When ScMoGa2 in Pmm2 (-1% biaxial strain in the (001) plane) is calculated with PBEsol, the distance from Ga to its farthest first-shell neighbor is 3.207 Å and the lattice strain Δd/d$_0$ of the (001) planes is 0.986 %.
When Cd2SSe in C2 is calculated with PET-OMAD-S (machine-learned potential), the energy relative to the I212121 ordering is 0.486 meV per atom.